DFT results

Task: estimate the TASK result for an O vacancy near the interface of the (001) face of monoclinic HfO2 on amorphous SiO2 (1.5 Å into the monoclinic HfO2 from interface 1) (remark: one site in one model; a metastable level in HSE06; the defect moves or rebonds away from this site; its rebonding leaves an atom further out short of a bond; the same calculation in HSE06 missed its lab check).
Answer: (+1/0) charge transition level above the VBM of monoclinic HfO2 3.13 eV and (0/-1) charge transition level above the VBM of monoclinic HfO2 5.09 eV